Calculated properties

formula; symmetry; case; observed; functional; remark; result
ZrRhNiGa; F-43m; -; -; HSE; -; cell volume per atom 14.8 Å³/atom
BaAuO2; No. 12; -; -; GGA-PBEsol; -; "ε_∞ (isotropic average) 6.026; isotropically averaged refractive index n(λ → ∞) 2.455"
Sn2PtS3Se3; No. 8; +1% biaxial strain in the (001) plane; -; mTASK; -; calculated band gap 1.62 eV
TaNbPt2Zn8; No. 12; -; -; r²SCAN; without LO-TO splitting; maximum zone-center phonon frequency (no LO-TO splitting) 241 cm⁻¹
Te2Se; No. 186; +3% uniaxial strain along [1-100]; -; PET-OMat-S+D3(BJ) (machine-learned potential); -; lowest zone-centre optic mode frequency (negative when imaginary) 23.27 cm⁻¹
SrLa2Se4; Fd-3m; -; -; WC; -; calculated band gap 2.18 eV
IrN2; No. 14; -2.4% biaxial strain in the (010) plane; -; r²SCAN; without LO-TO splitting; maximum zone-center phonon frequency (no LO-TO splitting) 955 cm⁻¹
TiCo2Al2; No. 139; -; -; PBEsol+SOC; -; "N(E) within ~0.2 eV of E_F 0.854 states/eV per atom; largest single-site spin moment (m_max) 1.275 μB; max. abs. orbital moment on a single atom 0.045 μB"
chalcopyrite AgGaTe2; -; -2.25% uniaxial strain along [110]; unstrained AgGaTe2 (chalcopyrite, I-42d): band gap = 1.31 eV (300 K, direct); DD-RSH-CAM; -; calculated direct band gap 1.384 eV
Cd4SeS3; No. 38; -; -; r²SCAN; -; average distance from Se to its 4 nearest neighbors 2.640 angstrom
CdZn3Hg2S5Se; No. 8; -; -; HSE; -; "lattice constant a 17.72 angstrom; lattice parameter b 4.011 angstrom; lattice parameter c 8.047 angstrom; volumetric mass density 5.660 g/cm3; average nearest-neighbor distance ⟨d_NN⟩ 2.434 angstrom; angle β between the conventional lattice vectors a and c 103.2 °"
CaMgSn; No. 129; -; -; HSE; -; calculated direct band gap 0.285 eV
Mn; R-3m; +1% biaxial strain in the (0001) plane; -; r²SCAN; -; strain perpendicular to the (0001) plane -0.677 %
SrCu2SiSSe3; No. 1; -; -; r²SCAN; without LO-TO splitting; maximum zone-center phonon frequency (no LO-TO splitting) 477 cm⁻¹
SnSi3CGe3; No. 160; -; -; r²SCAN; -; lowest zone-centre optic mode frequency (negative when imaginary) 63.29 cm⁻¹
LaInOTe2; No. 39; -; -; GW (G0W0@PBE); -; calculated band gap 0.56 eV